First-principles data

rhombohedral YSc₂GaN₄ in R3̄m, on the lattice of YSc2InN4
functional: r²SCAN
calculated band-gap energy: 0.98 eV

orthorhombic GeSn₂C₂ in Imm2
functional: DFT-LDA
calculated band-gap energy: 0.00 eV